{"formula": "Al5Co2Ta", "sg": "I4/mmm, #139", "case": "under 1.5 GPa pressure", "xc": "HSE06", "volume per atom [A^3/atom]": 13.3}